DFT results

| crystal | space group | functional | net moment [μB/atom] |
|---|---|---|---|
| Rb2Li2US4 | C2/m, No. 12 | r2SCAN+rVV10 | 0.00 |